With r2SCAN+rVV10, we obtain for an unsupported 6-cation-layer (010) slab cleaved from ferroelectric o-Hf0.5Zr0.5O2 (Pca21) (c-axis polarization, alternating hafnium and zirconium planes, H2O uptake of 3 per 27 Å² per side) (remark: not checked against measurements; some molecules are loosely bound and turn easily; sensitive to the arrangement of H) a mean cation–O bond length for 4-coordinate O on the lower-vacuum-level side of 2.17 Å, an average Bader charge of 4-fold cation-coordinated oxygen at the lower-vacuum-level surface of -1.34 e, a ⟨d(OH–cation)⟩ for OH bound to 1 cation (lower-vacuum-level surface) of 2.02 Å, an average OH Bader charge on the termination with the lower vacuum level (species bound to 1 cation) of -0.66 e, a ⟨d(OH–cation)⟩ for OH shared by 2 cations (lower-vacuum-level surface) of 2.15 Å and an average Bader charge of OH bonded to 2 cations on the surface with the lower vacuum level of -0.68 e.